clean MgO(100), C atom (bonded to N and 3 C; one of 2 alike) of intact adsorbed SiH2(NHtBu)2, surface coverage 0.71 nm⁻² by r2SCAN+rVV10 -> d(C–N) 1.49 Å, C–C bond length 1.53 Å, vertical distance above the highest heavy atom of the adsorbate-free surface 3.5 Å